orthorhombic ZrTiN2 (space group Pmmn)
functional: DFT (r2SCAN)
DOS within ~0.2 eV of EF: 0.379 states/eV per atom
Voigt–Reuss–Hill shear modulus: 167.7 GPa
modulus of elasticity (Hill average): 416.5 GPa
Poisson's ratio (Voigt–Reuss–Hill average): 0.242
aggregate compressional wave velocity VP: 8.783 km/s
aggregate shear-wave velocity VS: 5.127 km/s

Ga2Al2TeSe5 (space group P1)
functional: DFT (PBEsol)
low-frequency dielectric constant: 11.1

SrCa2SSe2 (space group Immm), -1.2% biaxial strain in the (001) plane
functional: DD-RSH-CAM+SOC
theoretical E_gap: 3.49 eV

monoclinic scandium aluminate (ScAlO3) (space group P2_1/m), (100) in-plane biaxial strain of +3%, no out-of-plane cell relaxation
functional: DFT (r2SCAN)
average in-plane stress (σxx + σyy)/2 (tensile > 0): 10.14 GPa